1. chalcopyrite ZnSiAs2 [I-42d]: HSE06+D3 volume 20.8 Å³/atom